Computed values

compound; system; functional; remark; closest F–In contact distance to the surface [Å]; max. F-In bond length (adsorbate-substrate) [Å]; vertical distance above the highest heavy atom of the adsorbate-free surface [Å]
bare bixbyite In2O3(111); F atom (bonded to 3 In of the surface) of reacted MoF6 (split into F5MoO (with O from the slab, on In) and F (on In)), coverage 0.56 per nm²; r2SCAN+rVV10; other products may be lower; 2.23; 2.31; 0.0